Simulation summary

| Crystal | Case | Functional | Remark | Solution energy (taking up rock-salt BaO and giving off rock-salt MgO) [eV per Ba] | Vacuum-level offset of the doped film minus that of the undoped film (dopant-side face relative to the opposite face) [eV] |
|---|---|---|---|---|---|
| a free-standing (100) film of 7 cation layers cut from rock salt (Fm-3m) MgO | 3×3 cell, bare, doped with 1 Ba for Mg per 79 Å² cell, dopants in the outermost cation layer | r2SCAN+rVV10 | not checked against measurements | -0.060 | -1.38 |